Simulation summary

formula; case; functional; remark; +4/+3 trap level above the valence band edge of amorphous In2O3 [eV]; +3/+2 trap level above the valence band edge of amorphous In2O3 [eV]; +2/0 trap level above the valence band edge of amorphous In2O3 [eV]
O vacancy plus added NH near the interface between amorphous HfO2 and the amorphous In2O3 beneath it; 2.4 Å into the a-In2O3 from interface 1; TASK; "one site in one model; the glass itself may hold the carrier; the passivant doesn't stay bonded at the defect; includes a wider rearrangement of the stack; its depth differs with its charge; the same calculation in HSE06 missed its lab check"; 0.67; 0.58; 1.12